First-principles data

ordered Sn0.5Ge0.5Te(110) surface (P4/mmm), 15.3 Å thick film / PET-MAD-S 1.6 (machine-learned potential) / surface energy: 0.20 J/m²
WCo (P-6m2), (11-20) surface, 4.0 Å film / DFT-PBE / work function: 4.21 eV
ordered Zr0.5Ti0.5Si2 (Amm2) / DFT-PBE / density of states within about 0.2 eV of the Fermi level: 0.226 states/eV per atom
Ge2Sc2Se5 (P-3m1) / DFT (LDA) / formation energy: -1.03 eV per atom